First-principles data

crystal & symmetry & case & experiment & method & remark & result \\
\hline
TaIr2Cu & P4/mmm & Hf substituting for Ta, 1 in 8 & - & optPBE-vdW & doubtful: it includes the strain energy of another functional's geometry & substitution energy -1.25 eV \\
Zr$_2$TiVN$_4$ (11$\bar{2}$0) & R3m & 6.2 Å thick film & - & DFT (PBEsol) & - & work function 3.11 eV \\
BeSiSb$_2$ & I$\bar{4}$2d & - & - & LAK & - & electron effective mass 0.32 m_e \\
In2AlNAs2 & I-4m2 & - & - & MACE-MPA-0 (machine-learned potential) & - & lowest optical phonon at the zone centre (negative if imaginary) 66.18 cm⁻¹ \\
Sr4SnO6 & R-3c & Ga substituting for Sn, 1 in 4 & - & r2SCAN meta-GGA & - & net spin moment of the cell 1 μB; largest spin moment on one atom 0.131 μB \\
TiAgAl$_2$ & I$\bar{4}$m2 & - & - & DFT (PBEsol) & - & lowest optical phonon at the zone centre (negative if imaginary) 156.2 cm⁻¹ \\
Ba$_2$Au & I4$_1$/amd & substitutional nickel on the gold site, on 1 of 8 sublattice sites & - & SG4 & - & density of states within about 0.4 eV of the Fermi level 0.830 states/eV per atom \\
TbNi2Ge2 & I4/mmm & (100) surface, 4.0 Å film & - & DFT (PBEsol) & - & magnetic moment 1.19 μB/atom \\
Yb$_2$GdIn$_3$ & P$\bar{3}$m1 & - & - & mBEEF & doubtful: it includes the strain energy of another functional's geometry & energy of mixing from YbIn and GdIn in the Pm-3m structure 3.192 meV/atom \\
CuSn$_2$ & Fm$\bar{3}$m & substitutional gallium on the tin site, on 1 of 16 sublattice sites & - & HSE06 hybrid DFT & doubtful & density of states within about 0.4 eV of the Fermi level 0.405 states/eV per atom \\
A15 Mo$_3$Si & - & - & Debye temperature = 450 K & r2SCAN meta-GGA & - & Poisson's ratio (Hill average) 0.274; longitudinal speed of sound in a polycrystal 7.091 km/s; transverse speed of sound in a polycrystal 3.957 km/s; elastic Debye temperature 537.0 K \\
TlPO$_3$ (001) & P2$_1$/c & 12.1 Å thick film & - & HSE06 hybrid DFT & - & ionization potential 7.44 eV \\
Cd4ZnSeTe4 & Cm & neutral Cd vacancy (site 2 of 4), 30-atom cell, from the pure elements & - & MACE-MPA-0 (machine-learned potential) & - & formation energy 1.46 eV \\
WMoTe$_4$ & Pmn2$_1$ & two-dimensional crystal, layer count 1 & - & r2SCAN+D3(BJ) & - & density of states within about 0.2 eV of the Fermi level 0.133 states/eV per atom \\
TiIrAu & C2/m & - & - & DFT (PBEsol) & - & density of states within about 0.2 eV of the Fermi level 0.604 states/eV per atom; shear modulus (Hill average) 68.43 GPa; Young's modulus (Hill average) 185.0 GPa; Poisson's ratio (Hill average) 0.351; longitudinal speed of sound in a polycrystal 4.372 km/s; transverse speed of sound in a polycrystal 2.093 km/s \\
LiBaOH & P4/nmm & Mg substituting for Li, 1 in 8 & - & AK13 & - & theoretical widest gap near the Fermi level 3.045 eV; theoretical gap between filled and empty levels 0.000 eV \\